According to revPBE, the (001) surface of Fe4Co in C2/c (4.4 Å film) (remark: doubtful: it includes the strain energy of another functional's geometry) has a surface energy per unit area of 3.6 J/m2.

At the HSE06@PBE level, tetragonal Zr₅HfSi₂O₁₆ in No. 119 shows a theoretical electronic band gap of 5.9 eV.

At the HSE06@PBE level, a freestanding sheet of monoclinic ordered W₀.₅Mo₀.₅Te₂ in No. 8 (layer count 2) (remark: doubtful) shows an EA of 3.4 eV.

At the DFT-PBEsol level, hexagonal MgKAs in No. 186 shows a mean atomic volume of 32 A^3/atom.